Formula & Space group & Case & Method & Result \\
\hline
SnHfO4 & Cmmm & temperature: 300 & Boltzmann equation in r2SCAN & lattice thermal conductivity (κxx + κyy + κzz)/3 at room temperature (r2SCAN, BTE) 32.91 W m-1 K-1; lattice thermal conductivity along the least conductive direction at room temperature (r2SCAN) 25.3 W m-1 K-1; r2SCAN Boltzmann-transport lattice thermal conductivity anisotropy (highest/lowest direction) at room temperature 1.84; ⟨Γ/ω⟩ (phonon BTE, r2SCAN, 300 K) 1.04 %; relative coherence contribution to the lattice thermal conductivity at room temperature (BTE, r2SCAN) 0.95 % \\
PbSn2GeTe4 & Cm & temperature: 300 & Boltzmann equation in r2SCAN+rVV10 & lattice thermal conductivity (κxx + κyy + κzz)/3 at room temperature (r2SCAN, BTE) 0.99 W m-1 K-1; lowest principal lattice thermal conductivity at room temperature from the phonon Boltzmann equation with r2SCAN force constants 0.79 W m-1 K-1; r2SCAN Boltzmann-transport lattice thermal conductivity anisotropy (highest/lowest direction) at room temperature 1.49; ⟨Γ/ω⟩ (phonon BTE, r2SCAN, 300 K) 3.62 %; relative coherence contribution to the lattice thermal conductivity at room temperature (BTE, r2SCAN) 21.58 % \\